DFT results

single Mo atom on freestanding 1T-TiS2 monolayer with one S vacancy in the top S layer by RPBE on r²SCAN+rVV10 geometries (remark: not checked against measurements; a trap on the path costs more to leave; assumes that the spin changes freely) -> permeation barrier through the sheet from the upper side, relative to the adsorption site where the atom lands 0.51 eV, energy barrier for penetration through the sheet from below, measured from the landing site 1.27 eV
one In atom on free-standing monolayer h-BN with a four-atom hole (one B and its three neighbours) by HSE06+rVV10 on r²SCAN+rVV10 geometries (remark: not checked against measurements) -> Eb for penetration through the sheet, from the landing site 2.78 eV
single Mn atom on freestanding pristine monolayer InSe by r²SCAN+rVV10 (remark: not checked against measurements; the top is a crossing of two electronic states; may not be converged; a trap on the path costs more to leave) -> Eb for penetration through the sheet, from the landing site 0.18 eV
single Cd atom on freestanding pristine monolayer HfSe2 in the 1T phase by r²SCAN+rVV10 (remark: not checked against measurements; may not be converged) -> Eb for penetration through the sheet, from the landing site 3.87 eV
single Ag adatom on a free-standing pristine 1H-TaS2 monolayer by r²SCAN+rVV10 on rev-vdW-DF2 geometries (remark: not checked against measurements; noisy, as this method makes the sheet falsely magnetic) -> Eb for penetration through the sheet, from the landing site 4.50 eV
one Na atom on free-standing monolayer 1H-MoS2 with Nb in place of one Mo by RPBE on r²SCAN+rVV10 geometries (remark: not checked against measurements) -> Eb for penetration through the sheet, from the landing site 9.63 eV
Au single atom + V_S(top) in free-standing 1H-WS2 monolayer by r²SCAN+rVV10 (remark: not checked against measurements) -> permeation barrier through the sheet from the upper side, relative to the adsorption site where the atom lands 6.64 eV, energy barrier for penetration through the sheet from below, measured from the landing site 4.66 eV
single Rh adatom on a free-standing pristine 1H-NbS2 monolayer by RPBE on rev-vdW-DF2 geometries (remark: not checked against measurements) -> Eb for penetration through the sheet, from the landing site 2.30 eV, cross-layer diffusion barrier from the global-minimum site 2.92 eV
one Ta atom on free-standing monolayer 1H-MoS2 with one S vacancy in the upper face by r²SCAN+rVV10 (remark: not checked against measurements; from below, a trap on the path costs more to leave) -> permeation barrier through the sheet from the upper side, relative to the adsorption site where the atom lands 3.59 eV, energy barrier for penetration through the sheet from below, measured from the landing site 1.94 eV
one Ru atom on a free-standing 1H-WS2 sheet with an isolated W vacancy by HSE06+rVV10 on r²SCAN+rVV10 geometries (remark: not checked against measurements; a trap on the path costs more to leave; leaving the opening costs more) -> Eb for penetration through the sheet, from the landing site 0.23 eV
one Mo atom on free-standing monolayer 1H-MoSe2 with a vacancy of one Mo and all its six Se neighbours by HSE06+rVV10 on r²SCAN+rVV10 geometries (remark: not checked against measurements; the empty opening is metastable; leaving the opening costs more) -> Eb for penetration through the sheet, from the landing site 0.62 eV, cross-layer diffusion barrier from the global-minimum site 1.13 eV
single Al atom on unsupported 1H-phase MoS2 monolayer with a Mo vacancy and three of the S atoms bonded to it also missing, cut from the upper face by RPBE on r²SCAN+rVV10 geometries (remark: not checked against measurements; the top is a crossing of two electronic states; leaving the opening costs more; this method shows no barrier at that structure) -> energy barrier for penetration through the sheet from below, measured from the landing site -0.04 eV
free-standing monolayer 1H-MoS2 with a 21.8°, S-S-bonded 5-7 tilt boundary and one adsorbed Sb atom by r²SCAN+rVV10 (remark: not checked against measurements) -> Eb for penetration through the sheet, from the landing site 1.43 eV
one W atom on free-standing pristine monolayer MoS2 in the 1H phase, under 4% biaxial tension by RPBE on r²SCAN+rVV10 geometries (remark: not checked against measurements) -> Eb for penetration through the sheet, from the landing site 1.64 eV
one Zn atom on free-standing monolayer 1H-MoS2 with Nb in place of one Mo by RPBE on r²SCAN+rVV10 geometries (remark: not checked against measurements) -> Eb for penetration through the sheet, from the landing site 5.54 eV
single Ni atom on freestanding 1T-ZrS2 monolayer with one S vacancy in the top S layer by r²SCAN+rVV10 (remark: not checked against measurements) -> permeation barrier through the sheet from the upper side, relative to the adsorption site where the atom lands 1.48 eV, energy barrier for penetration through the sheet from below, measured from the landing site 2.09 eV
single aluminum atom on free-standing graphene with a four-atom vacancy centred on one C with its three neighbours, its 6 edge atoms each bonded to one H by r²SCAN+rVV10 (remark: not checked against measurements) -> Eb for penetration through the sheet, from the landing site 1.22 eV
one Sr atom on free-standing pristine monolayer 1T-PtSe2 by RPBE on r²SCAN+rVV10 geometries (remark: not checked against measurements; may not be converged) -> Eb for penetration through the sheet, from the landing site 2.39 eV
one Au adatom on unsupported monolayer graphene bearing a divacancy in the 555-777 configuration by rev-vdW-DF2 on r²SCAN+rVV10 geometries (remark: not checked against measurements) -> Eb for penetration through the sheet, from the landing site 4.83 eV
isolated W atom on substrate-free 1H-MoTe2 single layer with a through-thickness Te divacancy, one Te atom missing from each face at the same lateral site by rev-vdW-DF2 on r²SCAN+rVV10 geometries (remark: not checked against measurements; the top is a crossing of two electronic states; leaving the opening costs more) -> Eb for penetration through the sheet, from the landing site 0.94 eV
Sn adatom on a free-standing 1H-WS2 monolayer with a nearest-neighbour S divacancy in the top layer by r²SCAN+rVV10 (remark: not checked against measurements; assumes that the spin changes freely) -> permeation barrier through the sheet from the upper side, relative to the adsorption site where the atom lands 5.75 eV, energy barrier for penetration through the sheet from below, measured from the landing site 3.99 eV
one Cu atom on free-standing pristine monolayer MoS2 in the 1H phase, under 2% biaxial tension by rev-vdW-DF2 on r²SCAN+rVV10 geometries (remark: not checked against measurements) -> Eb for penetration through the sheet, from the landing site 3.26 eV
single Mo atom on free-standing pristine h-BN monolayer by r²SCAN+rVV10 (remark: not checked against measurements; assumes that the spin changes freely) -> Eb for penetration through the sheet, from the landing site 5.81 eV
single Y adatom on a free-standing pristine 1H-MoSe2 monolayer by rev-vdW-DF2 on r²SCAN+rVV10 geometries (remark: not checked against measurements; assumes that the spin changes freely) -> Eb for penetration through the sheet, from the landing site 1.87 eV